Calculated properties

When Mg10TiSnO8(BO3)4 in C2/m is calculated with r2SCAN, the 3d-projected electron count per Ti site in the occupied bands is 1.9, the centroid of the occupied Ti 3d PDOS (E_VBM = 0) is -2.75 eV, the 5s-projected electron count per Sn site in the occupied bands is 0.7, the centroid of the occupied Sn 5s PDOS (E_VBM = 0) is -6.39 eV, the 5p-projected electron count per Sn site in the occupied bands is 0.9 and the centroid of the occupied Sn 5p PDOS (E_VBM = 0) is -3.61 eV. When tetragonal Fe₄Pd₅Ag in #123 is calculated with r2SCAN, the 3d-projected electron count per Fe site in the occupied bands is 6.5, the occupied Fe 3d band center relative to the Fermi level is -3.30 eV, the 4d-projected electron count per Pd site in the occupied bands is 9.4, the occupied Pd 4d band center relative to the Fermi level is -3.29 eV, the 4d-projected electron count per Ag site in the occupied bands is 9.8 and the occupied Ag 4d band center relative to the Fermi level is -4.59 eV. We ran r2SCAN on cubic LaYbZn₂ in #225 and found that its 5d-projected electron count per La site in the occupied bands is 2.8, its occupied La 5d band center relative to the Fermi level is -1.77 eV, its 4f-projected electron count per La site in the occupied bands is 0.2, its occupied La 4f band center relative to the Fermi level is -0.84 eV, its 5d-projected electron count per Yb site in the occupied bands is 2.0 and its occupied Yb 5d band center relative to the Fermi level is -2.18 eV. When orthorhombic FePd₅Al₂ in #55 is calculated with r2SCAN, the 3d-projected electron count per Fe site in the occupied bands is 6.4, the occupied Fe 3d band center relative to the Fermi level is -3.69 eV, the 4d-projected electron count per Pd site in the occupied bands is 9.3, the occupied Pd 4d band center relative to the Fermi level is -3.42 eV, the 3p-projected electron count per Al site in the occupied bands is 2.1 and the occupied Al 3p band center relative to the Fermi level is -4.10 eV. When orthorhombic Ca₂AuIn₃ in #25 is calculated with r2SCAN, the 5d-projected electron count per Au site in the occupied bands is 9.7, the occupied Au 5d band center relative to the Fermi level is -4.68 eV, the 5s-projected electron count per In site in the occupied bands is 1.3, the occupied In 5s band center relative to the Fermi level is -5.83 eV, the 5p-projected electron count per In site in the occupied bands is 2.6 and the occupied In 5p band center relative to the Fermi level is -2.45 eV. We ran r2SCAN+rVV10 on orthorhombic Cs₂PdI₃Br in #38 and found that its 4p-projected electron count per Br site in the occupied bands is 5.6 and its centroid of the occupied Br 4p PDOS (E_VBM = 0) is -2.03 eV. We ran r2SCAN on monoclinic EuHfGe₂O₇ in #5 and found that its 4s-projected electron count per Ge site in the occupied bands is 0.5, its occupied Ge 4s band center relative to the Fermi level is -11.52 eV, its 4p-projected electron count per Ge site in the occupied bands is 0.9, its occupied Ge 4p band center relative to the Fermi level is -8.41 eV, its 2p-projected electron count per O site in the occupied bands is 4.8 and its occupied O 2p band center relative to the Fermi level is -6.60 eV. We ran r2SCAN on rhombohedral NaGaTa(PO₄)₃ in #161 and found that its 3p-projected electron count per P site in the occupied bands is 1.0, its centroid of the occupied P 3p PDOS (E_VBM = 0) is -5.33 eV, its 2p-projected electron count per O site in the occupied bands is 5.0 and its centroid of the occupied O 2p PDOS (E_VBM = 0) is -3.08 eV. We ran r2SCAN on hexagonal Mg₃Ni₂RhIn₃ in #189 and found that its 5p-projected electron count per In site in the occupied bands is 2.7 and its occupied In 5p band center relative to the Fermi level is -3.22 eV. We ran r2SCAN on K4Zn2SnGe in Amm2 and found that its 5p-projected electron count per Sn site in the occupied bands is 4.1, its centroid of the occupied Sn 5p PDOS (E_VBM = 0) is -1.22 eV, its 4s-projected electron count per Ge site in the occupied bands is 1.7, its centroid of the occupied Ge 4s PDOS (E_VBM = 0) is -7.66 eV, its 4p-projected electron count per Ge site in the occupied bands is 4.0 and its centroid of the occupied Ge 4p PDOS (E_VBM = 0) is -1.35 eV. We ran r2SCAN on cubic Co₃CrSe₄ in #215 and found that its 3d-projected electron count per Co site in the occupied bands is 7.6, its centroid of the occupied Co 3d PDOS (E_VBM = 0) is -2.57 eV, its 3d-projected electron count per Cr site in the occupied bands is 5.1, its centroid of the occupied Cr 3d PDOS (E_VBM = 0) is -2.22 eV, its 4p-projected electron count per Se site in the occupied bands is 4.6 and its centroid of the occupied Se 4p PDOS (E_VBM = 0) is -3.76 eV. When rhombohedral SrNi₄P₂ in #166 is calculated with r2SCAN, the 3d-projected electron count per Ni site in the occupied bands is 8.9, the occupied Ni 3d band center relative to the Fermi level is -2.21 eV, the 3p-projected electron count per P site in the occupied bands is 4.1 and the occupied P 3p band center relative to the Fermi level is -4.78 eV. We ran r2SCAN on monoclinic Sr₅PdPt in #11 and found that its 4d-projected electron count per Pd site in the occupied bands is 9.7, its occupied Pd 4d band center relative to the Fermi level is -2.68 eV, its 5d-projected electron count per Pt site in the occupied bands is 9.6 and its occupied Pt 5d band center relative to the Fermi level is -2.87 eV. When Ni12SiAs3 in P4/mmm is calculated with r2SCAN, the 3d-projected electron count per Ni site in the occupied bands is 8.9, the occupied Ni 3d band center relative to the Fermi level is -2.21 eV, the 3p-projected electron count per Si site in the occupied bands is 3.0, the occupied Si 3p band center relative to the Fermi level is -5.26 eV, the 4s-projected electron count per As site in the occupied bands is 1.7 and the occupied As 4s band center relative to the Fermi level is -12.84 eV. We ran r2SCAN on orthorhombic MgZr₂O₅ in #63 and found that its 4d-projected electron count per Zr site in the occupied bands is 1.8, its centroid of the occupied Zr 4d PDOS (E_VBM = 0) is -2.73 eV, its 2p-projected electron count per O site in the occupied bands is 5.0 and its centroid of the occupied O 2p PDOS (E_VBM = 0) is -1.73 eV. We ran r2SCAN on monoclinic Cr₂SbS₂ in #11 and found that its 3d-projected electron count per Cr site in the occupied bands is 4.9, its occupied Cr 3d band center relative to the Fermi level is -2.19 eV, its 5s-projected electron count per Sb site in the occupied bands is 1.7, its occupied Sb 5s band center relative to the Fermi level is -9.11 eV, its 5p-projected electron count per Sb site in the occupied bands is 3.4 and its occupied Sb 5p band center relative to the Fermi level is -2.65 eV. We ran r2SCAN on rhombohedral Zn₃GaAlSe₆ in #146 and found that its 4p-projected electron count per Se site in the occupied bands is 4.8 and its centroid of the occupied Se 4p PDOS (E_VBM = 0) is -2.44 eV. We ran r2SCAN on hexagonal Y₂FeIn₃ in #194 and found that its 5p-projected electron count per In site in the occupied bands is 2.4 and its occupied In 5p band center relative to the Fermi level is -2.91 eV. When orthorhombic Sc₂ZrZn₈ in #71 is calculated with r2SCAN, the 3d-projected electron count per Sc site in the occupied bands is 2.4, the occupied Sc 3d band center relative to the Fermi level is -1.78 eV, the 4d-projected electron count per Zr site in the occupied bands is 3.7, the occupied Zr 4d band center relative to the Fermi level is -1.64 eV, the 3d-projected electron count per Zn site in the occupied bands is 9.9 and the occupied Zn 3d band center relative to the Fermi level is -7.53 eV. We ran r2SCAN on tetragonal SrAgGa₂Al in #119 and found that its 4d-projected electron count per Ag site in the occupied bands is 9.7, its occupied Ag 4d band center relative to the Fermi level is -5.15 eV, its 4s-projected electron count per Ga site in the occupied bands is 1.2, its occupied Ga 4s band center relative to the Fermi level is -6.60 eV, its 4p-projected electron count per Ga site in the occupied bands is 2.6 and its occupied Ga 4p band center relative to the Fermi level is -2.47 eV. We ran r2SCAN+rVV10 on triclinic K₄NiP₂S₈ in #2 and found that its 3p-projected electron count per K site in the occupied bands is 6.0, its centroid of the occupied K 3p PDOS (E_VBM = 0) is -13.44 eV, its 3d-projected electron count per Ni site in the occupied bands is 8.7, its centroid of the occupied Ni 3d PDOS (E_VBM = 0) is -1.10 eV, its 3p-projected electron count per P site in the occupied bands is 2.8 and its 3p-projected electron count per S site in the occupied bands is 4.7. When triclinic C₂₆H₂₂N₆S₈ in #2 is calculated with r2SCAN+rVV10, the 2p-projected electron count per C site in the occupied bands is 2.6, the occupied C 2p band center relative to the Fermi level is -6.26 eV, the 1s-projected electron count per H site in the occupied bands is 0.6, the occupied H 1s band center relative to the Fermi level is -6.07 eV, the 2p-projected electron count per N site in the occupied bands is 3.2 and the occupied N 2p band center relative to the Fermi level is -5.07 eV. We ran r2SCAN on cubic LiGdPdSn in #216 and found that its 5s-projected electron count per Sn site in the occupied bands is 1.3, its centroid of the occupied Sn 5s PDOS (E_VBM = 0) is -7.78 eV, its 5p-projected electron count per Sn site in the occupied bands is 3.2 and its centroid of the occupied Sn 5p PDOS (E_VBM = 0) is -2.48 eV. We ran r2SCAN+rVV10 on hexagonal La₆NiSb₂ in #189 and found that its 5d-projected electron count per La site in the occupied bands is 2.3, its occupied La 5d band center relative to the Fermi level is -1.55 eV, its 4f-projected electron count per La site in the occupied bands is 0.1, its occupied La 4f band center relative to the Fermi level is -1.25 eV, its 3d-projected electron count per Ni site in the occupied bands is 8.8 and its occupied Ni 3d band center relative to the Fermi level is -1.94 eV. When cubic K₂LuIO₆ in #225 is calculated with r2SCAN, the 3p-projected electron count per K site in the occupied bands is 6.0, the centroid of the occupied K 3p PDOS (E_VBM = 0) is -11.23 eV, the 5d-projected electron count per Lu site in the occupied bands is 1.3, the centroid of the occupied Lu 5d PDOS (E_VBM = 0) is -3.22 eV, the 4f-projected electron count per Lu site in the occupied bands is 14 and the centroid of the occupied Lu 4f PDOS (E_VBM = 0) is -2.14 eV. When MgTi2Co2Ir2Al in P-4m2 is calculated with r2SCAN, the 3p-projected electron count per Al site in the occupied bands is 2.6 and the occupied Al 3p band center relative to the Fermi level is -3.77 eV. We ran r2SCAN+U on Cs2UCl7 in C2/c and found that its 5p-projected electron count per Cs site in the occupied bands is 6.0, its centroid of the occupied Cs 5p PDOS (E_VBM = 0) is -6.68 eV, its 6d-projected electron count per U site in the occupied bands is 2.5, its 5f-projected electron count per U site in the occupied bands is 2.6, its centroid of the occupied U 5f PDOS (E_VBM = 0) is -1.58 eV and its 3p-projected electron count per Cl site in the occupied bands is 5.4. When tetragonal Rh₄AgIn₅ in #123 is calculated with r2SCAN, the 4d-projected electron count per Rh site in the occupied bands is 8.5, the occupied Rh 4d band center relative to the Fermi level is -2.50 eV, the 4d-projected electron count per Ag site in the occupied bands is 9.8, the occupied Ag 4d band center relative to the Fermi level is -5.57 eV, the 5s-projected electron count per In site in the occupied bands is 1.0 and the occupied In 5s band center relative to the Fermi level is -6.95 eV. When orthorhombic Tl₃WO₇ in #63 is calculated with r2SCAN, the 2p-projected electron count per O site in the occupied bands is 4.8 and the occupied O 2p band center relative to the Fermi level is -4.16 eV. When orthorhombic KTl₂AuO₂ in #58 is calculated with r2SCAN+rVV10, the 3p-projected electron count per K site in the occupied bands is 5.9, the centroid of the occupied K 3p PDOS (E_VBM = 0) is -12.87 eV, the 6s-projected electron count per Tl site in the occupied bands is 1.6, the centroid of the occupied Tl 6s PDOS (E_VBM = 0) is -4.36 eV, the 6p-projected electron count per Tl site in the occupied bands is 1.0 and the centroid of the occupied Tl 6p PDOS (E_VBM = 0) is -2.75 eV. When CsGaSiO4 in P63 is calculated with r2SCAN, the 3p-projected electron count per Si site in the occupied bands is 0.9, the centroid of the occupied Si 3p PDOS (E_VBM = 0) is -3.74 eV, the 2p-projected electron count per O site in the occupied bands is 5.1 and the centroid of the occupied O 2p PDOS (E_VBM = 0) is -2.07 eV. When cubic lead hafnate in #221 is calculated with r2SCAN, the 2p-projected electron count per O site in the occupied bands is 5.0 and the centroid of the occupied O 2p PDOS (E_VBM = 0) is -1.87 eV.